Computed values

| Compound | Symmetry | System | Functional | Remark | E − E(R-3 order, 67% unlike pairs) [meV per atom] |
|---|---|---|---|---|---|
| Sc<sub>2</sub>InGaO<sub>6</sub> | R3 | R3 site ordering, fraction of unlike pairs = 67% | TPSS | doubtful: it includes the strain energy of another functional's geometry | -5.146 |